First-principles data

Formula  Symmetry  System  Functional  Remark  Result
initially bare RuAl(110), after adsorbing 1.0 O per nm²  -  reaction H2O(g) → O(surface) + H2(g), 1.00 nm² cell  rev-vdW-DF2//r2SCAN+rVV10  r2SCAN+rVV10 missed its lab check; r2SCAN+rVV10's magnetism here may be an artefact  mean reaction energy (from zero up to this coverage) -0.72 eV
a-SiN:H with 20 at.% H (Si44N62H26 model)  -  one Xe atom, bottleneck of one cell, ring atoms: 7 Si and 7 N, center to nearest atom of unperturbed glass: 1.38 Å, shortest contact: 2.28 Å for Xe–H  PBE0-D3(BJ) on r2SCAN+rVV10 geometries  not checked against measurements; the glass is a bond-switching model; bonds of the glass change; counted from a lower form of the glass  barrier to diffusion (highest point of the easiest path through the glass, relative to the lowest site) 5.26 eV
initially bare W(110), after adsorbing 1.2 F per nm²  -  0.85 nm² cell  RPBE//r2SCAN+rVV10  r2SCAN+rVV10 missed its lab check on level shifts  work function 4.70 eV; change in work function from the unmodified surface 0.06 eV
α-cristobalite SiO2(101) surface with 4.9 single silanols/nm²  -  etch step (*O)2Si(OH)2 + H2O(g) → (*O)Si(OH)3 + *OH (H2O breaking the Si-O back bond; once the site has reacted with 1 H2O), 1.63 nm² supercell  HSE06-D3(BJ)//r2SCAN+rVV10  not checked against measurements  adsorption energy before reaction (negative if bound) -0.73 eV; reaction energy (from the separated reactants to the product) -0.14 eV; reaction energy (from the separated reactants to the product, at the best site found) -0.29 eV
YF3(010)  -  reaction YH2* + F* + H2(g) → YH3* + HF(g) at a top Y atom (originally bonded to 8 F), surface unit cell of 1.66 nm²  r2SCAN+rVV10  not checked against measurements  reaction energy of the ligand's uptake 2.46 eV
reaction Ni(Me-amd)2(g) → Ni(s) + HMe-amd(g) + CH3NC(CH3)NCH2(g)  -  HMe-amd: N,N'-dimethylacetamidine, Me-amd: N,N'-dimethylacetamidinate  ωB97M(2) with measured sublimation enthalpies  the same calculation in ωB97M-V missed its lab check  reaction enthalpy at 298 K 0.86 eV
amorphous In-Ga oxide (In:Ga = 2:1)  -  In atom (bonded to 6 O; 3.53 Å from the defect) at an O vacancy holding one H (charge -1; as H on metal; the missing O was bonded to 2 In and 1 Ga; nearest metals In at 1.4 Å, In at 1.9 Å, Ga at 2.2 Å, In at 3.4 Å and In at 3.4 Å)  LAK on r2SCAN geometries  such values missed their lab check, which had only other elements; a learned potential made the glass; metals trap two of the electrons, and in HSE06 such forms are almost never as stable as charge +1  quadrupole coupling C_Q of ¹¹⁵In -88 MHz
gaseous Mg(C8H20N2)(hfac)2 (C8H20N2 has SMILES CCN(CC)CCN(C)C)  -  from the crystal with space group P21/c, 4 formula units per primitive cell, an ordered model of a disordered crystal  rev-vdW-DF2  -  dipole moment 7.64 D; mean Mg-O bond length 2.053 Å; mean Mg-N bond length 2.258 Å
HfO2 on InGa3Zn2O8 (both amorphous)  -  O atom (bonded to 1 Zn at 2.06 Å and 3 Hf at 2.15 to 2.20 Å; 4.7 Å from the defect's centre; 2.6 Å into the amorphous HfO2 from the interface) at an O vacancy (charge +2; 5.8 Å into the amorphous HfO2 from the interface) in a stack  HSE06 ΔSCF  atoms' shifts narrowly missed their lab check; one small model of the interface; includes this model's interface dipole  core-level O 1s binding-energy shift (relative to the mean line inside the amorphous InGa3Zn2O8 without the defect) 0.16 eV
reaction Ru(cymene)(chd)* → Ru(cyclo[C(C(CH3)2)CHCHC(CH3)CHCH])(chd)* + H* on Ru(10-11)  -  chd: 1,3-cyclohexadiene, cymene: p-cymene  harmonic transition-state theory on optB88-vdW//rev-vdW-DF2  the same calculation in rev-vdW-DF2 missed its lab check on barriers  log10 of the forward rate constant in s⁻¹ (200 °C) 9.9; log10 of the forward rate constant in s⁻¹ (300 °C) 10.5; log10 of the forward rate constant in s⁻¹ (400 °C) 10.9; log10 of the backward rate constant in s⁻¹ (300 °C, per site at unit coverages) -14.8; log10 of the reaction probability per collision from the gas (300 °C) 0.0
amorphous In-Zn oxide (In:Zn = 1:5)  -  O atom (neighbours Zn at 2.02 Å (which has 5 O), Zn at 2.05 Å (5 O), In at 2.20 Å (6 O), In at 2.26 Å (5 O)), defect-free, quenched sample 2  HSE06 ΔSCF on r2SCAN geometries  not checked against measurements; a learned potential made the glass  core-level O 1s binding-energy shift (relative to its element's mean in the defect-free film) -0.22 eV
free pair of neutral vanadium and yttrium atoms  -  lowest-energy state found, zero impact parameter, as a function of c.m. collision energy  scalar-relativistic MP2  not checked against measurements  distance of closest approach (at 100 eV) 1.028 Å; distance of closest approach (at 300 eV) 0.804 Å; distance of closest approach (at 1000 eV) 0.574 Å; distance of closest approach (at 3000 eV) 0.395 Å
the gas-phase dissociative ionization e⁻ + Rh(EtCp) → Rh⁺ + EtCp + 2 e⁻  -  -  r2SCAN-D4//ωB97X-D3(BJ)  not checked against measurements; an atom's spin-orbit lowering may be too small  thermochemical threshold energy at 0 K 10.75 eV
InGaZnO4 in a low-density amorphous state at 5.24 g/cm³  -  Zn atom (bonded to 4 O; 3.75 Å from the defect) at an O vacancy holding one H (charge -1; as H on metal; the missing O was bonded to 2 In and 1 Ga; nearest metals Ga at 1.8 Å, In at 2.2 Å, In at 2.5 Å, Ga at 3.2 Å and In at 3.5 Å)  r2SCAN  not checked against measurements; a learned potential made the glass; metals trap two of the electrons, and in HSE06 such forms are almost never as stable as charge +1; includes a lasting rearrangement of the glass; without the cell's charged background, about 0.2 eV higher per unit of positive charge; with the core hole its sign may differ  initial-state Zn 1s binding-energy shift (relative to its element's mean in the defect-free film) 0.06 eV; initial-state Zn 1s binding-energy shift (relative to the same atom without the defect) 0.07 eV
Ti(C2H5)Cl3 adsorbed on Al-terminated γ-TiAl(110)  -  -  rev-vdW-DF2  -  shortest bond from adsorbate Ti to surface Ti 2.74 Å; shortest bond from adsorbate Ti to surface Al 2.74 Å; shortest bond from adsorbate C to surface Al 2.19 Å; shortest bond from adsorbate Cl to surface Al 2.33 Å; Ti-C bond length within the adsorbate 2.36 Å; Ti-H bond length within the adsorbate 2.10 Å
amorphous WO3 with 4.1 OH per nm² (a model of tungsten's native oxide), carrying the product of O-H* + MoO2Cl2 → O-MoO2Cl* + HCl  -  reaction MoO2Cl* + H2 → MoHO2* + HCl, 1.46 nm² cell, gas at 10 Pa  transition-state theory on optB88-vdW//r2SCAN+rVV10  not checked against measurements; a lower path may exist; one patch of a glass that a learned potential made; the precursor's own reaction is doubtful  log10 of the net rate per site in s⁻¹, ignoring competing reactions (150 °C) -13.5; log10 of the net rate per site in s⁻¹, ignoring competing reactions (250 °C) -10.4; log10 of the net rate per site in s⁻¹, ignoring competing reactions (350 °C) -8.3; log10 of the net rate per site in s⁻¹, ignoring competing reactions (450 °C) -6.8
Si-rich a-SiN:H with 13 at.% H (Si52N56H16 model)  -  reaction Si-N + H2 → Si-H + H-N of one molecule with one Si-N bond, at one 1.79 Å bond picked as typical, with the attacked Si bonded to 1 H, 2 N and 1 Si, and the leaving N to 3 Si at angles of 108° and 115° to the bond  transition-state theory on r2SCAN+rVV10  not checked against measurements; the glass is a bond-switching model; other bonds change too; no tunnelling or back reaction  log10 of the prefactor in s⁻¹ (including the zero-point term, 900 °C) 12.0
free pair of neutral magnesium and phosphorus atoms  -  screened-to-unscreened ratio of the internuclear potential, for the lowest state found  scalar-relativistic r2SCAN  not checked against measurements  screening function (0.9 Å apart) 0.0243; screening function (1 Å apart) 0.0184; screening function (1.1 Å apart) 0.0142; screening function (1.2 Å apart) 0.0111; screening function (1.3 Å apart) 0.00864; screening function (1.4 Å apart) 0.00664
wet-etch step in which HBr in water breaks the Al-Sb bond of the AlSb cluster model Al(OH)2(H2O)-SbH2  -  3 more waters included explicitly, 1 mol dm⁻³ etchant with its components already associated, metal first takes up the new ligand  LC-ωPBE-D3(BJ)/SMD//B3LYP-D4  this method missed its lab check; includes the metal's uptake of water; the metal may hold too few waters  Gibbs energy of the product complex relative to the separated reactants (25 °C) -72.6 kJ/mol
gaseous WCl3(OH)  -  name: trichloro(hydroxo)tungsten  ωB97X-D3(BJ)  -  zero-point energy 0.452 eV; lowest harmonic wavenumber 60 cm-1; highest harmonic wavenumber 3840 cm-1
metallic rhodium  Fm-3m  sheared along [100] on (001), cell otherwise free to relax  RPBE  not checked against measurements  engineering shear strain at the peak stress 14 %
one Al atom on free-standing monolayer 1T-ZrS2 with two S vacancies, one in each face and as close as they can be  -  -  rev-vdW-DF2 on r2SCAN+rVV10 geometries  not checked against measurements; the empty opening is metastable  barrier to pass through the sheet from where it lands 0.84 eV
gallium antimonide  F-43m  CTB on (111), rotation twin, 3% tensile strain normal to the plane, including the work done against that constant stress, repeat distance 36 Å  HSE06 on r2SCAN geometries  not checked against measurements; a shift away from the gap comes only from the repetition  computed band gap narrowing 0.001 eV; valence band edge relative to the perfect crystal's 0.009 eV; conduction band edge relative to the perfect crystal's 0.008 eV
polar orthorhombic (Pca21) ZrO2 with Gd on 6.25% of the cation sites and compensating vacancies on 1.56% of the O sites  -  (001) film at -1% biaxial strain, one quasi-random Zr30Gd2O63 cell, uniform polarization reversal with oxygen crossing the cation planes, through Pbcm  r2SCAN+rVV10  -  mean travel of the anions relative to the cations 0.738 Å; effective charge of an anion over its travel -1.98 e